First-principles data

r2SCAN+rVV10 run on C13H11NSSe in P-1 finished: electrons per atom (filled shells, Se 4p) = 3.9, band centre from the valence band top (filled shells, Se 4p) = -2.29 eV, electrons per atom (filled shells, S 3p) = 3.8, band centre from the valence band top (filled shells, S 3p) = -2.88 eV
r2SCAN+rVV10 run on La2MgCBi in P4/mmm finished: band centre from the Fermi level (filled shells, Bi 6s) = -11.16 eV, electrons per atom (filled shells, Bi 6p) = 3.7, band centre from the Fermi level (filled shells, Bi 6p) = -2.74 eV
HSE06 run on AgRh5Se8 in F-43m finished: sizes of the largest moments within atomic spheres (Rh) = 1.15 μB
r2SCAN run on Ca6Si3O11(OH)2 in P-1 finished: calculated least direct gap = 5.27 eV